Computed values

amorphous oxide of In and Ga in the atomic ratio 1:5, 12 In atoms, defect-free, melt-quenched sample 5
functional: LAK on r²SCAN geometries
remark: such values missed their lab check, which had only other elements; a learned potential made the glass
mean size of the quadrupole coupling C_Q of ¹¹⁵In (over all): 241 MHz
mean size of the quadrupole coupling C_Q of ¹¹⁵In (over the 5 bonded to 5 O): 221 MHz
mean size of the quadrupole coupling C_Q of ¹¹⁵In (over the 7 bonded to 6 O): 255 MHz

amorphous In-Zn oxide (In:Zn = 2:1), 48 In atoms, defect-free, quenched sample 4
functional: r²SCAN with semicore states
remark: such values missed their lab check, which had only other elements; a learned potential made the glass
mean size of the quadrupole coupling C_Q of ¹¹⁵In (over all): 221 MHz
mean size of the quadrupole coupling C_Q of ¹¹⁵In (over the 25 bonded to 5 O): 247 MHz
mean size of the quadrupole coupling C_Q of ¹¹⁵In (over the 20 bonded to 6 O): 189 MHz